clean Mo(110), Si atom (in H6NSi3; bonded to 2 H and N, and to 2 Mo of the surface; one of 3 alike) of reacted trisilylamine (split into H7NSi3 (on Mo) and 2 × H (on Mo)), surface coverage 0.89 nm⁻² | PBEsol ΔSCF on r²SCAN+rVV10 geometries (remark: not checked against measurements; other products may be lower) | Si 2p3/2 core-electron binding energy shift (ΔCEBE) relative to Si attached to 3 H and N in an isolated SiH3(NSi2H6) molecule, once the adsorbate-free surface's work function is added: -2.25 eV
amorphous InGaZnO4 generated with a cooling rate of 3 K/ps, Ga atom (neighbours O at 1.84, 1.86, 1.86 and 1.88 Å; nearest metal Zn at 2.96 Å; 2.57 Å from the defect) at interstitial H (charge 0; as H on metal; nearest metals Zn at 1.7 Å, In at 2.4 Å, Ga at 2.5 Å, Ga at 2.6 Å and In at 3.0 Å) | r2SCAN (remark: a learned potential made the glass; this method's Ga and In couplings were 30 to 70% too small in two measured radicals; the isotropic part lacks core polarization; this form is never the stable one in HSE06) | ⁶⁹Ga isotropic hyperfine coupling constant: -28.1 MHz | ⁶⁹Ga principal hyperfine coupling (smallest in magnitude): -27.6 MHz | principal ⁶⁹Ga hyperfine coupling constant of intermediate magnitude: -28.3 MHz | ⁶⁹Ga HFC tensor principal value of greatest magnitude: -28.6 MHz
amorphous SiO2 with 4.1 OH per nm², reaction O-H* + Hf(NMe2)4 → O-Hf(NMe2)3* + HNMe2 (Hf(NMe2)4 = tetrakis(dimethylamido)hafnium) at a full inhibitor layer of 1,2,4-triazole (bound by triazole + OH* → C2H2N3* + H2O; 3.4 per nm²), 1.45 nm² cell | r²SCAN+rVV10 (remark: not checked against measurements; a higher saddle may lie on the way; an unconfirmed saddle; one patch of a glass that a learned potential made; the slab has a lower form) | ΔE‡ relative to the separated reactants: -0.13 eV | Ea from the adsorbed state: 0.94 eV
one Si solute atom at a top-plane substitutional site of the Ru(10-15) stepped surface | rev-vdW-DF2 | vertical position of Si above the clean surface's outermost atoms: -0.10 Å | off-site relaxation distance of silicon: 0.10 Å | nearest Si–Ru separation: 2.48 Å | q_Bader(Si): 0.21 e | Δr_max (host atoms): 0.07 Å
isolated HfO2(111) slab of 5 cation planes built from the cubic P-43m phase, 44 Å² surface cell, 2 O swapped for NH on each of the top and bottom faces | r²SCAN+rVV10 (remark: not checked against measurements; the film left that phase as it relaxed, and what it became depends on the search; sensitive to the arrangement of H) | average bond length d_avg of O coordinated to 4 metal atoms at the surface with lower E_vac: 2.17 Å | Bader charge averaged over O sites bound to 4 cations on the face of lower vacuum level: -1.34 e
α-Al2O3, Ca dopant on an Al site, lowest formation energy configuration for each q | HSE06 (remark: not checked against measurements) | V_rel (q = +1, EF = VBM): 13.6 Å³ | relaxation volume in charge state +1 with the Fermi level at the conduction band minimum: 21.8 Å³